According to PBEsol, HfPbBa2O6 (space group R-3, no. 148) has a density of 8.43 g/cm3.